First-principles data

wolframite indium tantalate, temperature: 300, mass of: Ta, mass: 92.9 | Boltzmann equation in r2SCAN, with Ta's mass set to 92.9 | wave-like tunneling fraction of the lattice thermal conductivity at 300 K from the Boltzmann transport equation in r2SCAN with the mass of one element altered 2.85 % | r2SCAN BTE 4ph share of heat-carrying phonon scattering at T = 300 K with mass substitution on one element 3.6 % | κ-weighted median phonon MFP at 300 K with mass substitution on one element (Boltzmann transport, r2SCAN meta-GGA) 51.6 nm | lattice thermal conductivity along the a axis at 300 K from the Boltzmann transport equation in r2SCAN with the atomic mass of one element changed 12.56 W/m·K | r2SCAN lattice thermal conductivity κ_lat in the b direction at 300 K from the Boltzmann transport equation with one element's mass altered 9.08 W/m·K | r²SCAN Boltzmann transport lattice thermal conductivity κ_lat along c at 300 K with an artificial mass for one element 15.09 W/m·K